Calculated properties

compound; space group; system; theory; result; experimental value
orthorhombic RbLiCeO₃; No. 63; -; r2SCAN; formation energy from the elements -2.72 eV/atom; -
orthorhombic La(CN₂)F; No. 63; -; HSE06; formation energy from the elements -1.77 eV/atom; -
sudburyite (PdSb); P63/mmc; -; r2SCAN; formation energy from the elements -0.43 eV/atom; -
spinel magnesium orthogermanate; -; -; HSE06; "theoretical minimum direct band gap 5.25 eV; theoretical band gap with SOC 5.24 eV; mass per unit volume 4.39 g/cm3; formation energy ΔEcp relative to the most competing phases -14 meV/atom"; "density = 4.38 g/cm³ (spinel); Mg2GeO4 (spinel, Fd-3m): optical gap = 5.1 eV (film, spectroscopic ellipsometry)"
B2 YRh; No. 221; -; r2SCAN+rVV10; "ωp,a 4.55 eV; b-axis plasma energy ħω_p 4.55 eV; plasma frequency ωp along c 4.55 eV; maximum plasma frequency over all directions 4.55 eV"; -
trigonal Sc₂HCl₂; No. 164; -; r2SCAN; formation energy from the elements -1.42 eV/atom; -
HgTeSe2; P42/ncm; -; r2SCAN+rVV10; "mass per unit volume 6.28 g/cm3; formation energy ΔEcp relative to the most competing phases 103 meV/atom; cohesive energy Ec 2.19 eV/atom; density of states at the Fermi level 0.14 per eV per atom"; -
hexagonal Rb₃SeS₂; No. 189; -; phonons at Γ and the response to a field (r2SCAN+rVV10); "static dielectric constant used in AMSET 5.4; effective polar optical phonon energy 18 meV"; -
trigonal Y₃C₂; No. 164; -; phonons alone in r2SCAN, at 300 K; "r2SCAN electron mean free path at 300 K, including any spin-orbit correction 9.7 nm; ρph(300 K) from r2SCAN with any SOC correction 42.11 micro-ohm cm"; -
orthorhombic In₄AsP₃; No. 38; -; B3LYP; theoretical electronic band gap 0.92 eV; -
cubic Sr₄GeP₄; No. 218; -; HSE06; "theoretical minimum direct band gap 1.75 eV; theoretical band gap with SOC 1.72 eV"; -
monoclinic HfTi₅C₃; No. 12; (101̄) slab; r2SCAN; surface energy σ 2.57 J/m2; -